DFT results

formula & case & functional & remark & result \\
\hline
clean Cu(111) surface & reaction C2H3O2* → CH3* + CO2 at a full inhibitor layer of acetic acid (bound by AcOH → C2H3O2* + ½ H2; 6.7 per nm²), cell footprint 1.48 nm² & rev-vdW-DF2//r²SCAN+rVV10 & r2SCAN+rVV10 missed its lab check on layers' densities and losses; the gaseous product is hardly bound there & ΔEr (products adsorbed on the surface) 2.38 eV \\
the reaction CH3NH2* → CH2NH2* + H* on N-terminated ε-TaN(10-11) & - & optB88-vdW//rev-vdW-DF2 & not checked against measurements & reaction energy E_rxn, non-interacting separate adsorbates -0.68 eV \\
amorphous Ga-Zn oxide (Ga:Zn = 5:1) & O atom (bonded to 3 Ga; 3.03 Å from the defect) at an O vacancy (charge +2; the missing O was bonded to 4 Ga; nearest metals Ga at 1.9 Å, Ga at 2.1 Å, Ga at 2.2 Å, Ga at 2.4 Å and Ga at 3.6 Å) & LAK on r²SCAN geometries & such values missed their lab check; a learned potential made the glass & ¹⁷O quadrupolar coupling constant C_Q 5.25 MHz \\
otherwise hydrogen-terminated Ge(001) 2x1 surface & reaction Si4H10(g) → Si2H5* + Si2H5* (dissociative adsorption) at the two atoms of one dimer (bare Ge and bare Ge), cell cross-section 2.56 nm² parallel to the surface & transition-state theory on HSE06-D3(BJ)//r²SCAN+rVV10 with a ωB97M-V cluster correction & r2SCAN+rVV10 missed its lab check on barriers & common logarithm of the barrier-crossing frequency per free site, in s⁻¹, from the gas at 1 Torr and 300 °C 3.7; common logarithm of the barrier-crossing frequency per free site, in s⁻¹, from the gas at 1 Torr and 400 °C 3.1; common logarithm of the barrier-crossing frequency per free site, in s⁻¹, from the gas at 1 Torr and 500 °C 2.7; log10[k(300 °C)/s⁻¹], starting from the adsorbed state 9.2; log10[k(400 °C)/s⁻¹], starting from the adsorbed state 9.6; log10[k(500 °C)/s⁻¹], starting from the adsorbed state 9.9 \\
NiAl(110) + 4.3 N/nm² (adsorbed on the bare surface) & removal of one surface atom as Ni(g), simulation cell with a 0.92 nm² cross-section parallel to the surface & rev-vdW-DF2//r²SCAN+rVV10 & not checked against measurements; a rebuilt layer, which a real surface needn't reach; an upper bound & ΔE_removal at the most favorable site found, with any ligands drawn from the surface 5.41 eV \\
isolated Co⁰–Cd⁰ atom pair & lowest-energy state found, with respect to the isolated atoms & scalar-relativistic CCSD(T) & not checked against measurements & pair potential V(r) at r = 1.6 Å 11.82 eV; pair potential V(r) at r = 1.8 Å 5.020 eV; pair potential V(r) at r = 2 Å 2.049 eV; pair potential V(r) at r = 2.2 Å 0.814 eV; pair potential V(r) at r = 2.4 Å 0.365 eV \\
gas-phase dissociation Bi(OtBu)⁻ → Bi⁻ + OtBu & - & ωB97M-V//ωB97X-D3(BJ) & not checked against measurements & E_diss at 0 K 2.48 eV \\
otherwise H-covered Si(001)-2×1 & band of the rock of SiH2 bonded to Cl and Si (mixed with the motion of the slab's own bonds; one mode per cell) at the reacting site after the step SiH2Cl2(g) → SiH2Cl* + Cl* (at the two atoms of one dimer (bare Si and bare Si)), 2.4 nm² cell & PBEsol & not checked against measurements; the product may have lower forms & IIR per cell (E ⊥ surface) 0.0 km/mol \\
Ru(0001), with a full layer of H in fcc hollows & reaction BuSH → SBu* + H* (by S-H scission; BuSH = butanethiol), 1.01 nm² cell, gas at 10 Pa & transition-state theory on r²SCAN+rVV10 & this method missed its lab check on sticking probabilities & Arrhenius activation energy of the reaction from the adsorbed state at 250 °C 0.86 eV; base-10 logarithm of the Arrhenius A factor for reaction from the adsorbed precursor state in s⁻¹ at 250 °C 12.0; log10 of the rate constant from the adsorbed state in s⁻¹ at 250 °C 3.7; log10 of the reverse rate constant in s⁻¹ at 250 °C 11.6; log10 of the reaction probability per impingement at T = 250 °C -7.9 \\
amorphous SiO2 after drying, with 1.4 free OH/nm² and exposed, strained Si centers & Br atom (in Br3Hf; bonded to Hf; one of 2 alike) of reacted HfBr4 (split into Br3Hf (on O and Si) and Br (on Si)), coverage = 0.69/nm2 & PBEsol ΔSCF on r²SCAN+rVV10 geometries & its lab check passed, but had no case like this; one small patch, and a learned potential made the glass; the surface is metastable, as it has a lower form; other products may be lower & Br 3d5/2 XPS binding energy referred to the vacuum level of the surface before adsorption and calibrated to a single measured peak 74.50 eV \\
amorphous In-Ga-Zn oxide (In:Ga:Zn = 3:1:2) & O atom (of a hydroxyl; neighbours In at 2.20 Å (which has 6 O), In at 2.23 Å (6 O), In at 2.27 Å (5 O); H at 0.999 Å; 1.0 Å from the defect) at interstitial H (charge +1; as a hydroxyl; nearest metals In at 2.6 Å, In at 2.6 Å, In at 2.7 Å, Ga at 2.8 Å and Ga at 2.9 Å), 1 eV broadening, energy scale calibrated to ZnO's measured peak & LAK with a full core hole on r²SCAN geometries & not checked against measurements; a learned potential made the glass & maximum cross-section σ_max of the 1st of 2 O K-edge absorption peaks 0.66 Mb; X-ray absorption cross-section σ at the 2nd of 2 O K-edge peaks 1.53 Mb \\
wurtzite Ga0.75Sc0.25N with 12.5% Y on the cation sublattice & zero stress, one Ga30Sc12Y6N48 special quasirandom structure (SQS) & r2SCAN & the same calculation in r2SCAN+rVV10 missed its lab check & ε∞,⊥ 5.86; ε∞,∥ 6.03 \\